DFT results

At the r2SCAN+rVV10 level, orthorhombic Co₂RuNi₂Si₁₀ (Imm2, No. 44) (remark: doubtful: it includes the strain energy of another functional's geometry) shows an energy relative to the composition-weighted average of Co₃Ni₂Si₁₀ and Ru₃Ni₂Si₁₀ in their Immm forms of 6.958 meV per atom.